Calculated properties

HSE run on baddeleyite-type HfO2, Nb–Al defect pair (Nb_{Hf}–Al_{Hf}), charge +1, spin 1/2, about C1 symmetry, nucleus: Nb with 7 O at 1.94 to 2.27 Å, part of the defect, 4.04 Å from the atom with the most spin (remark: not checked against measurements; a lower, rearranged state exists) finished: eQV_zz/h of the ⁹³Nb nucleus = -84.7 MHz, quadrupole asymmetry parameter = 0.72